Calculated properties

CsBaHgF6 (Imma) | r2SCAN | Hg–F nearest-neighbor distance 2.08 Å | Ba–F nearest-neighbor distance 2.54 Å | Cs–F nearest-neighbor distance 2.94 Å
TlZnGaCl4 (P21/m) | r2SCAN+rVV10 | Zn–Cl nearest-neighbor distance 2.23 Å | Ga–Cl nearest-neighbor distance 2.74 Å | Tl–Cl nearest-neighbor distance 3.14 Å
KZnVCl6 (C2/c) | r2SCAN+U+rVV10 | V–Cl nearest-neighbor distance 2.37 Å | Zn–Cl nearest-neighbor distance 2.43 Å | K–Cl nearest-neighbor distance 3.07 Å
PbAcAgS3 (P21/m) | r2SCAN+rVV10 | Ag–S nearest-neighbor distance 2.59 Å | Pb–S nearest-neighbor distance 2.82 Å | Ac–S nearest-neighbor distance 3.03 Å